Computed values

[HSE06] Zn₆CdSe₇ (R3m): B_0 = 60 GPa
[BLYP] lithium metal (I4/mmm): B_0 = 14 GPa; vs experiment: Li (Im-3m): bulk modulus = 11.5 GPa (compressibility)
[PET-MAD-S 1.6 (machine-learned potential)] GaZnAg₂Pd₄ (P4/mmm), constrained to the Pd₄Ag₂ZnHg lattice: B_0 = 89 GPa
[r²SCAN] rutile-type tungsten dioxide: B_0 = 317 GPa
[MACE-MPA-0 (machine-learned potential)] Pb₅Se₅O (C2/m): B_0 = 28 GPa
[PET-OMat-S (machine-learned potential)] Sc₂GeTe (I-42d): B_0 = 43 GPa
[SevenNet-0 (machine-learned potential)] AuV₂ (C2/m): B_0 = 185 GPa
[Stillinger-Weber (force field)] Cd3Hg2S3Te2 (I-4m2): B_0 = 52 GPa
[PBEsol] ZnBeO₂ (I-42d): B_0 = 177 GPa
[SevenNet-0 (machine-learned potential)] BaBF5 (Pmn21): B_0 = 43 GPa
[MACE-MPA-0 (machine-learned potential)] Fe₃Nb (Pm-3m), constrained to the VFe₃ lattice: B_0 = 295 GPa
[MACE-MPA-0 (machine-learned potential)] In2WO6 (I-42m): B_0 = 129 GPa